DFT results

formula; symmetry; case; functional; remark; result
3-layer stack of H-MoTe2 in AbA BcB AbA stacking; -; sites labeled bottom to top, uppercase for anions, carriers induced equally by top and bottom gates, Fermi-Dirac occupations at 300 K, frozen geometry, potential in the vacuum above minus that below, each extrapolated to midway between the highest and lowest atoms; DFT (LDA); the same calculation in r2SCAN+rVV10 missed its lab check; "electrostatic potential step with 3×10¹³ holes per cm² 0.0 mV; electrostatic potential step with 1×10¹³ holes per cm² 0.0 mV; electrostatic potential step with 0.3×10¹³ holes per cm² 0.0 mV; electrostatic potential step with no carriers 0.0 mV; electrostatic potential step with 0.3×10¹³ electrons per cm² 0.0 mV; electrostatic potential step with 1×10¹³ electrons per cm² 0.0 mV"
Ba₂P₃Pd; #14; r2SCAN-relaxed structure, a < b < c; DFT (PBEsol); without dispersion, so weakly bound layers or chains may lie too far apart; product ρλ of resistivity and mean free path (constant mean free path, from the conductivity's mean over directions) 47.0 ×10⁻¹⁶ Ω m²
amorphous mixed oxide of indium, gallium and zinc in the atomic proportions 1:2:1; -; "O atom (of a hydroxyl; neighbours Zn at 2.03 Å (which has 4 O), In at 2.14 Å (6 O), In at 2.44 Å (6 O); H at 0.973 Å; 0.97 Å from the defect) at interstitial H (charge +1; as a hydroxyl; nearest metals Zn at 2.4 Å, In at 2.6 Å, In at 2.6 Å, Ga at 2.9 Å and Ga at 3.0 Å), broadening width 1 eV, energies corrected to reproduce the experimental peak in ZnO"; LAK with a full core hole on r2SCAN geometries; "such values missed their lab check; a learned potential made the glass"; "onset of the O K-edge absorption (where the cross-section reaches 0.25 Mb) 533.50 eV; centroid of the O K-edge absorption (over 528 to 548 eV) 539.34 eV; peak energy of the O K-edge absorption (1st of 2 peaks) 535.3 eV; peak energy of the O K-edge absorption (2nd of 2 peaks) 542.6 eV"
GaN; -; B–N defect pair (B_Ga–Nᵢ), charge 0, spin 1/2, about Cs symmetry, nucleus: N with 1 N at 1.35 Å, 1 B at 1.50 Å and 1 Ga at 2.17 Å, part of the defect and with the most spin; r2SCAN on HSE06 geometries; -; "quadrupole coupling eQVzz/h of ¹⁴N -4.48 MHz; net spin on the atom (in its Voronoi cell) 0.608 electrons"
tetragonal (P42/nmc) ZrO2 with Y on 6.25% of the cation sites and Ta on 6.25% of the cation sites; -; clamped to the polar phase's (001) plane at -2% biaxial strain, in its own lowest orientation, one quasi-random Zr28Y2Ta2O64 cell; r2SCAN+rVV10; -; "effective coordination number of O 3.2; mean bond length of O 2.142 Å"
low-density amorphous structure of InGaZnO₄ at 5.24 grams per cubic centimetre; -; "Ga atom (with a share of the trapped electrons; neighbours O at 1.87, 1.90 and 1.92 Å; nearest metal Zn at 2.51 Å; 1.81 Å from the defect) at an O vacancy (charge 0; the missing O was bonded to 1 In, 1 Ga and 1 Zn; nearest metals Zn at 1.6 Å, Ga at 1.8 Å, In at 2.5 Å, Zn at 2.6 Å and In at 3.1 Å)"; LAK on r2SCAN geometries; "such values missed their lab check; a learned potential made the glass"; "quadrupole coupling C_Q of ⁷¹Ga -14.6 MHz; field-gradient asymmetry η 0.55"
the reaction CHNC(CH3)NC* → CNC(CH3)NC* + H* on Co(0001); -; -; harmonic transition-state theory on rev-vdW-DF2; this method missed its lab check on barriers; "log10 of the forward rate constant in s⁻¹ (200 °C) 12.5; log10 of the forward rate constant in s⁻¹ (300 °C) 12.8; log10 of the forward rate constant in s⁻¹ (400 °C) 13.0; log10 of the backward rate constant in s⁻¹ (300 °C, per site at unit coverages) 6.4"
freestanding Hf₀.₅Zr₀.₅O₂ membrane with (011) faces and 8 cation layers, derived from the polar oIII polymorph (Pca2_1); -; 5 H₂O adsorbed for every 37 Å² of each face, alternately stacked Hf and Zr planes, polar direction parallel to c; LDA on r2SCAN+rVV10 geometries; "the same calculation in r2SCAN+rVV10 missed its lab check; includes the effect of the field from its faces' net charge; rough, as the bare film leaves this phase"; energy change from the bare film (per H2O taken up, negative if favorable) -1.336 eV
electron-attachment-induced cleavage of vapor-phase TiOBr into neutral TiBr and the atomic oxygen anion; -; -; ωB97M-V//ωB97X-D3(BJ); "not checked against measurements; unsure, as CCSD(T) disagrees"; thermochemical threshold energy at 0 K 5.44 eV
Mo/Mo(2 ML)/W(110) (single adatom, pseudomorphic film); -; -; r2SCAN+rVV10; "not checked against measurements; the added element's arrangement is assumed"; hopping diffusion barrier in the easiest direction 0.615 eV
gaseous YF; -; name: yttrium monofluoride; B2GP-PLYP-D3(BJ)//ωB97X-D3(BJ); not checked against measurements; vertical ionization energy 6.61 eV
amorphous In-Ga-Zn oxide (In:Ga:Zn = 2:2:1); -; "O atom (of a hydroxyl; neighbours Zn at 2.00 Å (which has 4 O), Ga at 2.01 Å (6 O), In at 2.31 Å (6 O); H at 0.975 Å; 0.98 Å from the defect) at interstitial H (charge -1; as a hydroxyl; nearest metals Ga at 2.4 Å, In at 2.4 Å, Zn at 2.5 Å, Zn at 2.7 Å and In at 3.1 Å)"; r2SCAN ΔSCF; "a learned potential made the glass; metals trap two of the electrons, and in HSE06 such forms are almost never as stable as charge +1; includes a lasting rearrangement of the glass; without the cell's charged background, about 0.2 eV higher per unit of positive charge"; core-level O 1s binding-energy shift (relative to its element's mean in the defect-free film) 1.22 eV